[r²SCAN] Sc₂MgGe₂ in P4/mbm, tetragonal: enthalpy of formation = -0.77 eV atom⁻¹
[r2SCAN+rVV10] Cs₂TcI₅Cl in I4mm, tetragonal: ab-plane hole mass = 0.61 m_0, hole effective mass along [001] = 21 m_0
[r²SCAN] Ti2Ta2Zn in Fmmm: enthalpy of formation = -0.05 eV atom⁻¹
[r²SCAN] CaMg₉Rh₂ in I4₁/amd, tetragonal: enthalpy of formation = -0.22 eV atom⁻¹
[r²SCAN] τ-boride Co₂₁Al₂B₆: main component V_zz of the EFG tensor at Al = 0.00 ×10²¹ V/m², main component V_zz of the EFG tensor at B = 0.34 ×10²¹ V/m², (V_xx − V_yy)/V_zz at the B site = 0.00, magnitude of the B quadrupole coupling constant = 0.333 MHz, highest B NQR frequency = 0.166 MHz
[r²SCAN] Y₂Sc₂Ga₂O in I4/mmm, tetragonal: imaginary part of the dielectric constant due to interband transitions at 0.5 eV = 18, imaginary part of the dielectric constant due to interband transitions at 0.75 eV = 26, imaginary part of the dielectric constant due to interband transitions at 1 eV = 37, imaginary part of the dielectric constant due to interband transitions at 1.25 eV = 38, imaginary part of the dielectric constant due to interband transitions at 1.5 eV = 28, imaginary part of the dielectric constant due to interband transitions at 2 eV = 15
[r²SCAN] Ba2PdGa3Ge4 in P-4m2: enthalpy of formation = -0.47 eV atom⁻¹
[r²SCAN] RbKRh₂O₄ in P6̄m2, hexagonal: minimum Rh–O interatomic distance = 2.09 Å, minimum K–O interatomic distance = 2.64 Å, minimum Rb–O interatomic distance = 2.75 Å